Simulation summary

## Be2GeN4Si (No. 82), at 600 K
DFT-r2SCAN results
frequency below which heat is carried (50%): 141 cm-1
frequency below which heat is carried (90%): 452 cm-1

## ordered Ga0.75Al0.25N (No. 6)
DFT-r2SCAN results
isochoric specific heat at 298 K: 0.461 J/(g K)